First-principles data

Calculations on a sheet of rhombohedral MoS2 (layer count 1) with r2SCAN+D3(BJ) yield a cleavage energy of 0.44 J/m^2.